Simulation summary

Formula  Symmetry  System  Functional  Remark  Result
4H-SiC  P63mc  C on Si's site next to Si on C's site, 4H polytype, charge +1, spin 1/2, on the hexagonal site of C and the quasi-cubic site of Si, about Cs symmetry, nucleus: Si with 1 C at 1.84 Å and 3 Si at 2.21 to 2.27 Å, part of the defect and with the most spin  DD-PBE0 on HSE06 geometries  -  net spin within the atom's Voronoi cell 0.257 electrons
monoclinic zirconia  #14  Cl_{O}-F_{i} complex, charge -1, spin 1/2, on the O site with 3 Zr at a mean 2.09 Å, about C1 symmetry, nucleus: Cl with 4 Zr at 2.48 to 2.85 Å, 5 O at 2.54 to 2.82 Å and 1 F at 2.55 Å, part of the defect, 2.48 Å from the atom with the most spin  PBEsol on HSE06 geometries  -  net spin within the atom's Voronoi cell 0.014 electrons
ZB indium phosphide  -  Fe_{In}, charge -1, spin 2, about D2d symmetry, nucleus: P with 1 Fe at 2.43 Å and 3 In at 2.54 to 2.55 Å, 2.43 Å from the atom with the most spin, mean of 4 alike  r2SCAN on HSE06 geometries  -  net spin within the atom's Voronoi cell 0.049 electrons
ordered Hf0.5Zr0.5O2  #7  Rh_{Hf}, polar orthorhombic phase, Hf and Zr in alternate (001) planes, charge 0, spin 1/2, about C1 symmetry, nucleus: Zr with 7 O at 2.08 to 2.30 Å, 3.65 Å from the atom with the most spin  DD-PBE0 on HSE06 geometries  -  net spin within the atom's Voronoi cell 0.003 electrons
hafnon (hafnium silicate)  -  Ti_{Hf}-V_{O} complex, charge -1, spin 1/2, about Cs symmetry, nucleus: Hf with 7 O at 2.09 to 2.27 Å, 3.63 Å from the atom with the most spin  hybrid DFT (HSE06)  -  net spin within the atom's Voronoi cell -0.001 electrons
HfO2  Pca21  Ti on Hf's site next to interstitial H, charge +2, spin 1/2, about C1 symmetry, nucleus: Hf with 7 O at 2.11 to 2.22 Å, 2.16 Å from the atom with the most spin  r2SCAN on HSE06 geometries  the electron may be partly the host's own  net spin within the atom's Voronoi cell -0.007 electrons
silicon-I  -  Ge_{Si}-Te_{Si} complex, charge +1, spin 1/2, about C3v symmetry, nucleus: Si with 3 Si at 2.33 to 2.34 Å and 1 Te at 2.64 Å, 4.39 Å from the atom with the most spin, mean of 3 alike  PBEsol on HSE06 geometries  probably depends on the cell's size; sensitive to the k-mesh  net spin within the atom's Voronoi cell 0.068 electrons
wurtzite aluminum nitride  #186  Hf_{Al}-Zr_{Al} complex, charge 0, spin 1, about Cs symmetry, nucleus: Hf with 5 N at 2.05 to 2.88 Å, part of the defect, 2.84 Å from the atom with the most spin  r2SCAN on HSE06 geometries  the ground state is unsure  net spin within the atom's Voronoi cell 0.473 electrons
hexagonal gallium nitride  -  Al_{Ga}-Mn_{Ga} complex, charge 0, spin 2, about Cs symmetry, nucleus: Ga with 4 N at 1.94 to 1.95 Å, 3.2 Å from the atom with the most spin, mean of 2 alike  DD-PBE0 on HSE06 geometries  -  net spin within the atom's Voronoi cell 0.011 electrons
β-Ga2O3  C2/m  Mo on Ga's site, charge +1, spin 1, on the Ga site with 6 O at a mean 2.00 Å, about C1 symmetry, nucleus: Mo with 6 O at 1.94 to 2.11 Å, part of the defect and with the most spin  PBEsol on HSE06 geometries  -  net spin within the atom's Voronoi cell 1.529 electrons
disilicon dinitride oxide (Si2N2O)  #36  Al_{Si}-Al_{Si} complex, charge 0, spin 1, about C1 symmetry, nucleus: Si with 1 O at 1.61 Å and 3 N at 1.71 to 1.73 Å, 1.73 Å from the atom with the most spin  DD-PBE0 on HSE06 geometries  -  net spin within the atom's Voronoi cell 0.004 electrons
α-quartz silica  #154  N_{O}-Li_{i} complex, charge +1, spin 1/2, about C1 symmetry, nucleus: Si with 3 O at 1.59 to 1.64 Å, 1 N at 1.72 Å and 1 Li at 2.58 Å, 1.72 Å from the atom with the most spin  r2SCAN on HSE06 geometries  -  net spin within the atom's Voronoi cell 0.002 electrons
zinc-blende Si0.5Ge0.5  -  Cr_{Si}, an ordered alloy, charge -1, spin 3/2, about C3v symmetry, nucleus: Si with 4 Ge at 2.37 to 2.41 Å, 3.87 Å from the atom with the most spin, mean of 3 alike  DD-PBE0 on HSE06 geometries  may be spin-contaminated  net spin within the atom's Voronoi cell 0.000 electrons
hexagonal La2O3  P-3m1  Hf on La's site next to Y on La's site, charge 0, spin 1/2, about C1 symmetry, nucleus: La with 7 O at 2.37 to 3.11 Å, 3.62 Å from the atom with the most spin  hybrid DFT (HSE06)  -  net spin within the atom's Voronoi cell 0.130 electrons; l = 0 projected spin population in the atom's PAW sphere 0.002 electrons; p-orbital spin population in the atom's PAW sphere 0.005 electrons; atomic d spin population ρd (PAW sphere) 0.050 electrons; f-projected spin magnetization within the atom's PAW sphere 0.013 electrons
zircon-type ZrSiO4  -  La_{Zr}-H_{i} complex, charge +1, spin 1/2, about C1 symmetry, nucleus: Si with 4 O at 1.61 to 1.67 Å, 2.99 Å from the atom with the most spin  hybrid DFT (HSE06)  this charge is never the stable one  net spin within the atom's Voronoi cell -0.005 electrons; l = 0 projected spin population in the atom's PAW sphere -0.002 electrons; p-orbital spin population in the atom's PAW sphere -0.004 electrons
cubic Y2O3  Ia-3  Bi on Y's site, charge -1, spin 1/2, on the Y site with 6 O at a mean 2.28 Å, about C3 symmetry, nucleus: Y with 6 O at 2.19 to 2.38 Å, 3.56 Å from the atom with the most spin, mean of 3 alike  hybrid DFT (HSE06)  this charge is never the stable one  net spin within the atom's Voronoi cell 0.001 electrons; p-orbital spin population in the atom's PAW sphere 0.002 electrons; atomic d spin population ρd (PAW sphere) 0.001 electrons